Calculated properties

MgZrSe2 (space group P63/mmc)
functional: HISS
conduction-band effective mass: 0.53 m0

S₂Se₄Zr₃ (space group C2/m, no. 12)
functional: HSE06+D3(BJ)
remark: doubtful
conduction-band effective mass: 0.52 m0

double perovskite CoFeLa₂O₆ (space group R3̄, no. 148)
functional: r2SCAN meta-GGA
remark: doubtful
conduction-band effective mass: 1.03 m0

BrRhTe (space group C2/m, no. 12), freestanding sheet, 1-layer
functional: DFT-LDA
conduction-band effective mass: 0.37 m0

Ba₂OP₂Sr₂ (space group I4/mmm, no. 139)
functional: SG4
conduction-band effective mass: 0.21 m0

F₅KRb₄ (space group I4/m, no. 87)
functional: r2SCAN meta-GGA
conduction-band effective mass: 0.49 m0

HSe₂Ta (space group R3m, no. 160)
functional: rev-vdW-DF2
conduction-band effective mass: 0.56 m0

Bi₅S₄SbTe₅ (space group Cm, no. 8), freestanding sheet, 1-layer
functional: HISS+SOC
conduction-band effective mass: 0.16 m0

Ca₂O₃Sr (space group P3̄m1, no. 164)
functional: TPSS
conduction-band effective mass: 0.54 m0

CdMg₄O₅ (space group I4̄, no. 82)
functional: DFT (PBEsol)
conduction-band effective mass: 0.31 m0

Ca₆Li₂N₃NaTe₃ (space group C2/m, no. 12)
functional: DFT (PBEsol)
remark: doubtful: the gap is so narrow that the bands may be inverted
conduction-band effective mass: 0.28 m0

YCuO3 (space group Pbcm)
functional: r2SCAN+rVV10
conduction-band effective mass: 2.87 m0

Cl₆RbV (space group C2/m, no. 12)
functional: DFT (PBEsol)
conduction-band effective mass: 1.86 m0

GeN₄SiSn₂ (space group Cm, no. 8)
functional: DFT (PBEsol)
conduction-band effective mass: 0.28 m0

HfZr4PtS12 (space group C2/m)
functional: MVS
conduction-band effective mass: 0.76 m0

Ag₂Pt₄S₃Se₃ (space group P3m1, no. 156)
functional: r2SCAN meta-GGA
remark: doubtful
conduction-band effective mass: 0.20 m0

α-ZrNCl (space group Pmmn), sheet, 3 layers
functional: HSE06+D3(BJ)
conduction-band effective mass: 0.35 m0

CdI2-type calcium iodide, freestanding sheet, 4L
functional: r2SCAN+D3(BJ)-ATM
conduction-band effective mass: 0.63 m0

S₈Se₃TeW₆ (space group Cm, no. 8)
functional: rev-vdW-DF2
conduction-band effective mass: 0.44 m0

Hg₂S₃Zn (space group Cmc2₁, no. 36)
functional: r2SCAN meta-GGA
conduction-band effective mass: 0.08 m0

AsBaP₂ (space group P1̄, no. 2)
functional: DFT (PBEsol)
remark: doubtful: the gap is so narrow that the bands may be inverted
conduction-band effective mass: 0.41 m0

Cl₆KNa₂Y (space group R3̄, no. 148)
functional: HSE06 hybrid DFT
conduction-band effective mass: 0.48 m0

BeHSbSr (space group P3m1, no. 156)
functional: DFT-LDA
conduction-band effective mass: 0.57 m0

HfO₆PbSr₂ (space group P2₁/c, no. 14)
functional: TASK
conduction-band effective mass: 0.49 m0